DFT results

Compound	Symmetry	Method	dip position in the reflection spectrum [nm]	Reflectivity at the dip [%]
TiAsSe4	No. 12	r²SCAN+rVV10	510	32
Cu8Se3S3	No. 166	DFT-r2SCAN	630	6
BaMgBiSb	I4/mmm	r²SCAN+rVV10	650	18
PdSnAs	No. 216	DFT-r2SCAN	510	53
Sm3TiSb5	No. 193	r²SCAN+rVV10	490	47
La2Pt6ZnB	No. 166	DFT-r2SCAN	660	52
CaAgZnSn2	No. 119	DFT-r2SCAN	700	46
ScB9N	No. 166	DFT-r2SCAN	620	18
Ti3Rh3Ge2Si	No. 189	DFT-r2SCAN	570	50
Dy6Zn23	No. 225	DFT-r2SCAN	480	56
Ca2ScNi3As4	No. 115	DFT-r2SCAN	460	36
Sc3Ru2Pd	No. 123	DFT-r2SCAN	510	40